Simulation summary

We ran perturbation theory (r²SCAN) on α-cadmium diphosphide and found that its electronic dielectric constant supplied to AMSET is 8.7.

We ran perturbation theory (r²SCAN) on Ag2MgGeTe4 (Pc) and found that its electronic dielectric constant supplied to AMSET is 9.0.

When Cu9Sc5Se12 (Cm) (temperature: 300, bands: hse06, carriers: electrons, doping: 19) is calculated with perturbation theory (r²SCAN), the electronic dielectric constant supplied to AMSET is 11.9.

When Cu2SiO3 (Cmc2_1) is calculated with perturbation theory (r²SCAN), the electronic dielectric constant supplied to AMSET is 4.3.

When NaCuSb2 (Pna2_1) (temperature: 900, bands: hse06, carriers: electrons, doping: 19) is calculated with perturbation theory (r²SCAN), the electronic dielectric constant supplied to AMSET is 17.8.

When half-Heusler TiNiSi (temperature: 300, bands: hse06, carriers: holes, doping: 19) is calculated with perturbation theory (r²SCAN), the electronic dielectric constant supplied to AMSET is 19.3.

When KSnSb (P6_3mc) (temperature: 300, bands: hse06, carriers: electrons, doping: 19) is calculated with perturbation theory (r²SCAN), the electronic dielectric constant supplied to AMSET is 9.8.

We ran perturbation theory (r²SCAN) on indium(II) sulfide (Pnnm) (temperature: 300, bands: hse06, carriers: electrons, doping: 19) and found that its electronic dielectric constant supplied to AMSET is 7.8.

When BaSrBiI (R3m) (temperature: 900, bands: hse06, carriers: electrons, doping: 19) is calculated with perturbation theory (r²SCAN), the electronic dielectric constant supplied to AMSET is 6.4.

We ran perturbation theory (r²SCAN) on PbCuScS3 (Cmcm) (temperature: 900, bands: hse06, carriers: electrons, doping: 19) and found that its electronic dielectric constant supplied to AMSET is 10.1.

We ran perturbation theory (r²SCAN) on diarsenic trisulfide (P6_3) (temperature: 600, bands: hse06, carriers: electrons, doping: 21) and found that its electronic dielectric constant supplied to AMSET is 6.3.

We ran perturbation theory (r²SCAN) on MgCdSb2 (P2_12_12_1) (temperature: 900, bands: hse06, carriers: holes, doping: 19) and found that its electronic dielectric constant supplied to AMSET is 15.8.

We ran perturbation theory (r²SCAN) on GeSiBr (P-3m1) (temperature: 300, bands: hse06, carriers: electrons, doping: 19) and found that its electronic dielectric constant supplied to AMSET is 7.5.

We ran perturbation theory (r²SCAN) on CuZnAuSiTe4 (I-4) (temperature: 300, bands: hse06, carriers: electrons, doping: 19) and found that its electronic dielectric constant supplied to AMSET is 12.5.

We ran perturbation theory (r²SCAN) on BiCd2SbI4 (R3m) (temperature: 600, bands: hse06, carriers: electrons, doping: 19) and found that its electronic dielectric constant supplied to AMSET is 7.3.

When ZnSb2 (P2_1/c) (temperature: 300, bands: hse06, carriers: holes, doping: 19) is calculated with perturbation theory (r²SCAN), the electronic dielectric constant supplied to AMSET is 13.9.